Computed values

Formula	System	Theory	Remark	Energy of the adsorbed products relative to the separated reactants [eV]
amorphous HfO2 with 6.7 OH per nm²	reaction O-H* + Y(MeCp)3 → O-Y(MeCp)2* + MeCpH (Y(MeCp)3 = tris(methylcyclopentadienyl)yttrium) at a full inhibitor layer of aniline (bound by aniline + OH* → C6H6N* + H2O; 4.2 per nm²), less one molecule per cell,, 1.19 nm² cell	rev-vdW-DF2//r2SCAN+rVV10	not checked against measurements; a surface atom is drawn up, over an unknown barrier; one patch of a glass that a learned potential made	1.20